With r2SCAN + T-matrix and Boltzmann transport, we obtain for Zn on C's site in 4H-SiC (P63mc) (4H polytype, hexagonal (h) C site, charge -1, 1 unpaired electron, no free-carrier scattering, averaged over directions) (remark: this method missed its lab check on dopants that give free carriers; the defect's scattering is probably a little low; leaves out scattering by the defect's spin or reorientation; rough, as it's largely extrapolated to long waves; rough, as its electronic state depends on the k-points) a 300 K lattice thermal conductivity at a defect density of 1E21 cm-3 of 40.2 W m⁻¹ K⁻¹.